DFT results

orthorhombic HfZr2Rh6Ga3 [Immm, orthorhombic] | r2SCAN meta-GGA | lowest optical-branch frequency at the BZ center (negative for an imaginary mode): 100.0 cm^-1
cubic MgMn4Sn [F-43m, cubic] | MACE-MPA-0 (machine-learned potential) | lowest optical-branch frequency at the BZ center (negative for an imaginary mode): 17.72 cm^-1
tetragonal Ba10CaLa [I4/mmm, tetragonal], -2% biaxial strain in the (100) plane | DFT (PBEsol) | lowest optical-branch frequency at the BZ center (negative for an imaginary mode): 23.30 cm^-1
orthorhombic CoBiS [Pmn2_1, orthorhombic] | PET-OMat-S (machine-learned potential) | lowest optical-branch frequency at the BZ center (negative for an imaginary mode): 82.78 cm^-1
orthorhombic HfV2O4 [Imma, orthorhombic] | DFT (PBEsol) | lowest optical-branch frequency at the BZ center (negative for an imaginary mode): -120.2 cm^-1
orthorhombic Sc4GaN5 [Immm, orthorhombic] | HSE06 hybrid DFT | lowest optical-branch frequency at the BZ center (negative for an imaginary mode): 65.82 cm^-1
Hf2Ti3Ir [R-3m] | SevenNet-0 (machine-learned potential) | lowest optical-branch frequency at the BZ center (negative for an imaginary mode): 22.51 cm^-1
BiInSe3 [R3m] | r²SCAN+D3(BJ) | lowest optical-branch frequency at the BZ center (negative for an imaginary mode): 39.18 cm^-1
orthorhombic Rb2PdF3Cl [Amm2, orthorhombic], +2.25% shear strain between [001] and [010] | r2SCAN meta-GGA | lowest optical-branch frequency at the BZ center (negative for an imaginary mode): 68.48 cm^-1
cubic TaCo2In [Fm-3m, cubic], on the lattice of TaRu2In | HSE12s (remark: doubtful) | lowest optical-branch frequency at the BZ center (negative for an imaginary mode): 147.2 cm^-1
rhombohedral Li2YO6I [R-3, rhombohedral], at 12 GPa | r2SCAN meta-GGA | lowest optical-branch frequency at the BZ center (negative for an imaginary mode): 172.2 cm^-1 | ⟨ε_∞⟩: 3.418 | orientationally averaged refractive index in the long-wavelength limit: 1.849 | optical birefringence (extraordinary minus ordinary): 0.025
monoclinic Ca3Cd6BiSb2 [C2/m, monoclinic] | PET-OMat-S (machine-learned potential) | lowest optical-branch frequency at the BZ center (negative for an imaginary mode): 27.19 cm^-1
monoclinic Cs2Rb3LiF6 [C2, monoclinic] | r2SCAN meta-GGA | lowest optical-branch frequency at the BZ center (negative for an imaginary mode): -124.6 cm^-1 | ⟨ε_∞⟩: 2.105 | orientationally averaged refractive index in the long-wavelength limit: 1.451
cubic NbNiSn [F-43m, cubic] | DFT (PBEsol) | lowest optical-branch frequency at the BZ center (negative for an imaginary mode): 194.8 cm^-1
cubic YPd2Sn [Fm-3m, cubic] | DFT (PBEsol) | lowest optical-branch frequency at the BZ center (negative for an imaginary mode): 66.10 cm^-1
monoclinic Ba2LaTaO6 [C2/m, monoclinic], -1% biaxial strain in the (001) plane | DFT (PBEsol) | lowest optical-branch frequency at the BZ center (negative for an imaginary mode): 75.76 cm^-1 | ⟨ε_∞⟩: 4.748 | orientationally averaged refractive index in the long-wavelength limit: 2.179